ScFe2Ga4 (space group I4/mmm), at 8 GPa / PBEsol / total magnetic moment per atom: 0.5 Bohr magnetons per atom
Al$_2$MnGe (space group Cmcm, #63), (010) biaxial strain, ε = -1.5% / PBEsol / total magnetic moment per atom: 0.2 Bohr magnetons per atom
CuNpPO (space group P4/nmm, #129) / HSE06 / total magnetic moment per atom: 0.7 Bohr magnetons per atom
Fe3GaN (space group Cmcm), +1% biaxial strain in the (001) plane / PBEsol / total magnetic moment per atom: 0.9 Bohr magnetons per atom
MnCu2NiTe4 (space group P-42m) / BEEF-vdW / total magnetic moment per atom: 0.0 Bohr magnetons per atom
TiZrVTe6 (space group Cm), -0.8% biaxial strain in the (001) plane / r²SCAN / total magnetic moment per atom: 0.2 Bohr magnetons per atom
Mo$_2$BaO$_4$ (space group Imma, #74) / r²SCAN0 / total magnetic moment per atom: 0.0 Bohr magnetons per atom
Ni$_3$FeBa$_2$P$_8$ (space group P$\bar{4}$m2, #115) / HLE17 / total magnetic moment per atom: 0.2 Bohr magnetons per atom
In$_2$Co (space group Fm$\bar{3}$m, #225), same cell size and shape as PdIn$_2$ / SCAN / total magnetic moment per atom: 0.7 Bohr magnetons per atom
Al$_2$Cu$_6$CoRu$_3$ (space group Cm, #8) / HSE03 / total magnetic moment per atom: 0.3 Bohr magnetons per atom
Cu$_4$PtCo$_4$ (space group I4/mmm, #139) / PBEsol / total magnetic moment per atom: 0.7 Bohr magnetons per atom
AlCu$_2$Co$_2$Rh (space group Imm2, #44) / HSEsol / total magnetic moment per atom: 0.8 Bohr magnetons per atom
Co$_5$MoWTa (space group Amm2, #38) / r²SCAN / total magnetic moment per atom: 0.5 Bohr magnetons per atom
YCr2AlO6 (space group R3), R3 order with 12% unlike pairs / PBEsol+U (remark: not the ground state) / total magnetic moment per atom: 0.6 Bohr magnetons per atom
NiPtFe$_3$Co (space group Pm, #6) / vdW-DF2 / total magnetic moment per atom: 1.8 Bohr magnetons per atom
TlInMnSnI6 (space group R3) / r²SCAN / total magnetic moment per atom: 0.5 Bohr magnetons per atom